DFT results

| formula | symmetry | theory | result |
|---|---|---|---|
| AuCaBaSi3 | #69 | r2SCAN | barium 5d density of states at the Fermi energy per eV per barium atom 0.33; calcium 3d density of states at the Fermi energy per eV per calcium atom 0.16; gold 5d density of states at the Fermi energy per eV per gold atom 0.022; silicon 3p density of states at the Fermi energy per eV per silicon atom 0.14 |
| SrBaTeS | #160 | r2SCAN+rVV10 shifted to the HSE06 gap | theoretical excess of the optical onset over the energy gap 0.54 eV; energy at which direct absorption first reaches 10 per micrometre 3.19 eV; direct-transition absorption coefficient α(589 nm) 0.00 per μm; ideal solar cell efficiency η (thickness L = 0.5 μm, direct absorption) 4.7 % |
| Cu4LaP3 | #123 | r2SCAN | nearest-neighbour Cu–P distance 2.33 angstrom; nearest-neighbour La–P distance 3.14 angstrom |
| Al5Ag3Y2 | #72 | r2SCAN | nearest-neighbour Ag–Al distance 2.46 angstrom; nearest-neighbour Y–Al distance 3.18 angstrom |